Simulation summary

Crystal & Symmetry & Method & Result \\
\hline
PrNHCl & P63mc & DFT (r2SCAN) & mean Bader basin volume (Pr) 19.6 Å³; mean Bader basin volume (N) 18.6 Å³; mean Bader basin volume (H) 3.7 Å³; mean Bader basin volume (Cl) 30.4 Å³ \\
LaRhPt2Ga4 & R-3m & DFT (r2SCAN) & mean Bader basin volume (La) 23.2 Å³; mean Bader basin volume (Rh) 16.1 Å³; mean Bader basin volume (Pt) 22.7 Å³; mean Bader basin volume (Ga) 14.4 Å³ \\
Heusler Co2TiAl & - & DFT (r2SCAN) & mean Bader basin volume (Co) 16.8 Å³; mean Bader basin volume (Ti) 9.2 Å³; mean Bader basin volume (Al) 6.4 Å³ \\
Co2NiSi2 & Pmma & DFT (r2SCAN) & mean Bader basin volume (Co) 11.0 Å³; mean Bader basin volume (Ni) 11.0 Å³; mean Bader basin volume (Si) 11.8 Å³ \\
Ca2Ga2GeO7 & P21 & DFT (r2SCAN) & mean Bader basin volume (Ca) 12.6 Å³; mean Bader basin volume (Ga) 8.8 Å³; mean Bader basin volume (Ge) 8.0 Å³; mean Bader basin volume (O) 15.8 Å³ \\
BaEuPBr & R3m & r2SCAN+rVV10 & mean Bader basin volume (Ba) 28.9 Å³; mean Bader basin volume (Eu) 22.2 Å³; mean Bader basin volume (P) 38.9 Å³; mean Bader basin volume (Br) 39.7 Å³ \\
CsMgMn2I8 & R-3 & r2SCAN+U+rVV10 & mean Bader basin volume (Cs) 41.8 Å³; mean Bader basin volume (Mg) 6.5 Å³; mean Bader basin volume (Mn) 16.1 Å³; mean Bader basin volume (I) 48.3 Å³ \\
AgCoIrO6 & P-31c & r2SCAN+U & mean Bader basin volume (Ag) 14.3 Å³; mean Bader basin volume (Co) 6.9 Å³; mean Bader basin volume (Ir) 10.3 Å³; mean Bader basin volume (O) 11.2 Å³ \\
Ti3NbZn4 & Pmmm & DFT (r2SCAN) & mean Bader basin volume (Ti) 12.0 Å³; mean Bader basin volume (Nb) 17.0 Å³; mean Bader basin volume (Zn) 17.6 Å³ \\
RhSiTe & P21/c & DFT (r2SCAN) & mean Bader basin volume (Rh) 18.4 Å³; mean Bader basin volume (Si) 14.0 Å³; mean Bader basin volume (Te) 25.4 Å³ \\
Sc3Ag4Sn4 & Immm & DFT (r2SCAN) & mean Bader basin volume (Sc) 13.7 Å³; mean Bader basin volume (Ag) 21.3 Å³; mean Bader basin volume (Sn) 28.1 Å³ \\
Mg2ScPN4 & Pmn21 & DFT (r2SCAN) & mean Bader basin volume (Mg) 5.2 Å³; mean Bader basin volume (Sc) 10.0 Å³; mean Bader basin volume (P) 3.7 Å³; mean Bader basin volume (N) 17.4 Å³ \\